Within Tersoff (force field), 4H-Ge (P63/mmc) (-2% biaxial strain in the (0001) plane) is found to have an energy relative to the unstrained cell of 10.81 meV/atom and a mean in-plane stress, positive in tension of -3.945 GPa.
Ga$_3$InSe$_2$S$_2$ (P3m1) (-2.25% biaxial strain in the (0001) plane) was studied in PBE+D4, where its energy relative to the unstrained cell equals 9.073 meV/atom and its mean in-plane stress, positive in tension equals -2.781 GPa.
thiospinel tricobalt tetrasulfide (+1.6% uniaxial strain along [001], other dimensions held) was studied in PET-MAD-S 1.6 (machine-learned potential), where its energy relative to the unstrained cell equals 2.632 meV/atom and its uniaxial stress, positive in tension equals 3.609 GPa.
Within PET-OMAD-S (machine-learned potential), iron (Fm$\bar{3}$m) (+1.6% biaxial strain in the (001) plane, other dimensions held) is found to have an energy relative to the unstrained cell of 10.02 meV/atom and a mean in-plane stress, positive in tension of 9.874 GPa.
Within PET-OMAD-S (machine-learned potential), SnPb$_2$Ge (P$\bar{4}$m2) (-3% uniaxial strain along [110]) is found to have an energy relative to the unstrained cell of 2.381 meV/atom and a uniaxial stress, positive in tension of -0.726 GPa.
Within PET-OMAD-S (machine-learned potential), ordered PbS0.25Se0.25Te0.5 (Pmm2) ((010) biaxial strain, ε∥ = +1.6%, ε⊥ = 0) is found to have an energy relative to the unstrained cell of 5.863 meV/atom and a mean in-plane stress, positive in tension of 1.789 GPa.
Within Stillinger-Weber (force field), Zn$_2$Hg$_3$Cd$_3$Se$_8$ (Cmm2) (+1.6% biaxial strain in the (001) plane) is found to have an energy relative to the unstrained cell of 3.421 meV/atom and a mean in-plane stress, positive in tension of 1.282 GPa.
Within r2SCAN, Si$_2$GeSn (P3m1) (+3% biaxial strain in the (0001) plane) is found to have an energy relative to the unstrained cell of 21.56 meV/atom and a mean in-plane stress, positive in tension of 4.564 GPa.
Within MACE-MPA-0 (machine-learned potential), scheelite-type samarium arsenate (-2.4% uniaxial strain along [100]) is found to have an energy relative to the unstrained cell of 3.400 meV/atom and a uniaxial stress, positive in tension of -3.461 GPa.
InScYN$_3$ (I4mm) (-3% biaxial strain in the (100) plane, other dimensions held) was studied in PBE, where its energy relative to the unstrained cell equals 32.67 meV/atom and its mean in-plane stress, positive in tension equals -13.98 GPa.
NiBaS$_2$ (P4/nmm) (-1% uniaxial strain along [001]) was studied in PET-MAD-S 1.6 (machine-learned potential), where its energy relative to the unstrained cell equals 0.671 meV/atom and its uniaxial stress, positive in tension equals -1.007 GPa.
Ti$_3$SrBa$_2$O$_9$ (Pmm2) (+1% uniaxial strain along [010]) was studied in rigid-ion Morse (force field) (remark: doubtful), where its energy relative to the unstrained cell equals 0.539 meV/atom and its uniaxial stress, positive in tension equals 1.356 GPa.
Within GFN1-xTB (tight binding), Ni$_3$CoSi$_8$ (Cmmm) (+1.6% uniaxial strain along [010]) is found to have an energy relative to the unstrained cell of 0.180 meV/atom and a uniaxial stress, positive in tension of 0.215 GPa.
Ga2Al3P2As3 (Cm) (+1.2% biaxial strain in the (001) plane) was studied in PET-OMat-S (machine-learned potential), where its energy relative to the unstrained cell equals 2.366 meV/atom and its mean in-plane stress, positive in tension equals 1.405 GPa.
MnNi3 (P4/mmm) (-1.6% uniaxial strain along [001]) was studied in MEAM (force field), where its energy relative to the unstrained cell equals 1.142 meV/atom and its uniaxial stress, positive in tension equals -1.987 GPa.
rhodochrosite (MnCO3) (R-3c) (-1% biaxial strain in the (10-10) plane) was studied in MACE-MPA-0 (machine-learned potential), where its energy relative to the unstrained cell equals 1.013 meV/atom and its mean in-plane stress, positive in tension equals -1.485 GPa.
Within MACE-MPA-0 (machine-learned potential), Al$_3$YLa$_2$O$_9$ (Cmmm) (+1.6% biaxial strain in the (001) plane, other dimensions held) is found to have an energy relative to the unstrained cell of 7.734 meV/atom and a mean in-plane stress, positive in tension of 6.894 GPa.
Within PET-MAD-S 1.6 (machine-learned potential), AlNiReLu (F$\bar{4}$3m) (+2.4% biaxial strain in the (001) plane) is found to have an energy relative to the unstrained cell of 10.72 meV/atom and a mean in-plane stress, positive in tension of 4.557 GPa.
Within PBE, BiLi$_6$KO$_6$ (R$\bar{3}$m) (+1.5% uniaxial strain along [1-100], other dimensions held) is found to have an energy relative to the unstrained cell of 0.795 meV/atom and a uniaxial stress, positive in tension of 2.009 GPa.
Mo$_6$Ta (Fmmm) (+1% uniaxial strain along [010]) was studied in EAM (force field), where its energy relative to the unstrained cell equals 1.472 meV/atom and its uniaxial stress, positive in tension equals 2.974 GPa.
Within r2SCAN, Ga$_2$InSb$_3$ (I$\bar{4}$m2) (+1.2% biaxial strain in the (100) plane) is found to have an energy relative to the unstrained cell of 2.608 meV/atom and a mean in-plane stress, positive in tension of 1.126 GPa.
Within PET-OMat-S (machine-learned potential), Pb$_2$Ag$_5$O$_6$ (P$\bar{3}$1m) (-3.6% uniaxial strain along [0001], other dimensions held) is found to have an energy relative to the unstrained cell of 11.44 meV/atom and a uniaxial stress, positive in tension of -6.524 GPa.
AlGa$_6$N$_3$As$_4$ (R3m) (+2% biaxial strain in the (0001) plane) was studied in PBE+D3(BJ), where its energy relative to the unstrained cell equals 7.327 meV/atom and its mean in-plane stress, positive in tension equals 3.100 GPa.
Within LDA, PtZrSe$_4$ (P2/m) (-1.5% uniaxial strain along [100]) is found to have an energy relative to the unstrained cell of 0.578 meV/atom and a uniaxial stress, positive in tension of -0.589 GPa.
Within PBEsol, BST50 (Pm) (+2.4% biaxial strain in the (100) plane, other dimensions held) is found to have an energy relative to the unstrained cell of 12.91 meV/atom and a mean in-plane stress, positive in tension of 6.867 GPa.
CrFeCo2N4 (Cm) (-1.5% biaxial strain in the (001) plane, other dimensions held) was studied in MACE-MPA-0 (machine-learned potential), where its energy relative to the unstrained cell equals 2.813 meV/atom and its mean in-plane stress, positive in tension equals -3.228 GPa.
LiC (Immm) (+4.5% biaxial strain in the (001) plane) was studied in PBEsol, where its energy relative to the unstrained cell equals 15.25 meV/atom and its mean in-plane stress, positive in tension equals 4.918 GPa.
Within PET-OMat-S (machine-learned potential), trimolybdenum phosphide (I$\bar{4}$2m) (-3.6% biaxial strain in the (001) plane, other dimensions held) is found to have an energy relative to the unstrained cell of 71.51 meV/atom and a mean in-plane stress, positive in tension of -23.94 GPa.
Within PET-OMat-S (machine-learned potential), FeNiB2 (Amm2) (-1.5% uniaxial strain along [100]) is found to have an energy relative to the unstrained cell of 1.533 meV/atom and a uniaxial stress, positive in tension of -4.090 GPa.
PbFe$_2$BaO$_6$ (P4/mmm) (-2.4% biaxial strain in the (001) plane, other dimensions held) was studied in PBE (remark: doubtful), where its energy relative to the unstrained cell equals 15.60 meV/atom.
ZrTi3O8 (P2) (-1.6% uniaxial strain along [001]) was studied in MACE-MPA-0 (machine-learned potential), where its energy relative to the unstrained cell equals 2.011 meV/atom and its uniaxial stress, positive in tension equals -3.596 GPa.
Within PET-OMAD-S (machine-learned potential), PbZnSnSe4 (I-4) (+1% uniaxial strain along [001]) is found to have an energy relative to the unstrained cell of 0.196 meV/atom and a uniaxial stress, positive in tension of 0.220 GPa.